{"compound": "Y2Zr2N3", "space_group": "C2/m", "method": "DFT (r2SCAN)", "average DOS within approximately ±0.2 eV of the Fermi level [states/eV per atom]": 0.346}
{"compound": "SrCa3Zn2", "space_group": "P4/mmm", "system": "(101) surface, 14.3 Å film", "method": "DFT (PBEsol)", "specific surface energy [J/m²]": 0.73}
{"compound": "VGa2Al8", "space_group": "No. 2", "method": "DFT (PBEsol)", "unit-cell parameter a [Å]": 3.829, "unit cell dimension b [Å]": 6.539, "lattice parameter c [Å]": 7.340, "crystal density [g/cc]": 3.895, "average distance from each atom to its closest neighbor [Å]": 2.717, "minimum interatomic distance [Å]": 2.692}
{"compound": "MgCd2SeTe2", "space_group": "No. 1", "system": "Sb_Se (next to 2 Cd and 2 Mg), 1/6 substitution", "method": "DFT (r2SCAN)", "substitutional energy [eV]": 2.55}
{"compound": "ScNb2B6", "space_group": "No. 191", "system": "(10-10)-oriented surface, 18.6 Å slab", "method": "r2SCAN+D3(BJ)", "electron work function [eV]": 4.92}
{"compound": "KH3O2", "space_group": "No. 14", "system": "v_H^{0} (site 1 of 3), supercell of 24 atoms", "method": "DFT-LDA", "remark": "doubtful", "calculated widest DOS gap near the Fermi level EF [eV]": 2.705}
{"compound": "Ag2V3S6Te", "space_group": "No. 189", "system": "(10-10)-oriented surface, 4.7 Å slab", "method": "DFT (r2SCAN)", "calculated band gap [eV]": 0.00}
{"compound": "In3GaAl2N4P2", "space_group": "No. 5", "method": "SevenNet-l3i5 (machine-learned potential)", "E_f [eV/atom]": -0.26}
{"compound": "YScN2", "space_group": "No. 25", "system": "v_Sc^{0} (site 2 of 4), supercell of 32 atoms", "method": "DFT (r2SCAN)", "remark": "doubtful: the moment doesn't fit the electron count, so bands are partly filled on this k-mesh", "net magnetic moment of the simulation cell (spin only) [μB]": 2.132, "largest single-site spin moment (m_max) [μB]": 0.318}
{"compound": "Au5Cu", "system": "(100) film, about 10 Å thick, with Li for the outermost Au", "method": "DFT (PBEsol)", "electron work function [eV]": 2.90}
{"compound": "TaNbAsP", "space_group": "P1", "system": "Ge substituting for P (next to 2 Nb and 4 Ta), 1 in 12", "method": "r2SCAN+D3(BJ)", "remark": "doubtful: it includes the strain energy of another functional's geometry", "substitutional energy [eV]": 1.85}
{"compound": "HfZr2TaN4", "space_group": "No. 156", "system": "v_Hf^{0}, supercell size: 32 atoms, reference: pure elements", "method": "rev-vdW-DF2", "remark": "doubtful: it includes the strain energy of another functional's geometry", "formation enthalpy [eV]": 2.94}
{"compound": "HfPd4Au4", "space_group": "No. 139", "system": "(100)-oriented surface, 8.6 Å slab", "method": "DFT (PBEsol)", "calculated band gap [eV]": 0.00}
{"compound": "Sr3Co2O4Cl2", "system": "(101)-oriented slab, thickness ~8 Å, Fe replacing the outermost Co atoms", "method": "hybrid DFT (HSE06)", "IP [eV]": 4.14}
{"compound": "In3GaN4", "space_group": "R-3m", "system": "(11-20) surface, 6.4 Å film", "method": "DFT (r2SCAN)", "electron work function [eV]": 4.77}
{"compound": "Na2LiTlCl6", "space_group": "No. 146", "system": "Ag_Na (site 1 of 2), 1/6 substitution", "method": "MS-B86bl", "remark": "doubtful: it includes the strain energy of another functional's geometry", "substitutional energy [eV]": 3.10}